Compound; Symmetry; Functional; Result; observed
Li2MgH4; Imma; HSE06; calculated Eg^dir 4.51 eV; -
ScF3; Pnma; HSE06; calculated Eg^dir 8.38 eV; -
Tl2CO3; R32; HSE06; calculated Eg^dir 4.08 eV; -
Cs2CaYBr6; P-6m2; HSE06; calculated Eg^dir 1.11 eV; -
Cu2(OH)F3; Pc; r²SCANh; "calculated Eg^dir 2.97 eV; theoretical density 4.71 g/cm³"; -
monoclinic ZnSiO3 pyroxene; -; HSE06; calculated Eg^dir 5.70 eV; -
RbClO3; R3m; HSE06; "calculated Eg^dir 7.16 eV; theoretical density 2.99 g/cm³"; density = 3.19 g/cm³ (298 K)
NaLuO2; I41/amd; HSE06; calculated Eg^dir 5.72 eV; -
Sr3MoO6; P-1; HSE06; calculated Eg^dir 3.46 eV; -
NbO2I; Pnma; r²SCAN+D4; calculated Eg^dir 1.34 eV; -
CsSb(PO4)2; P-3; HSE06; calculated Eg^dir 5.43 eV; -
beta-Y2Si2O7; C2/m; HSE06; calculated Eg^dir 6.60 eV; -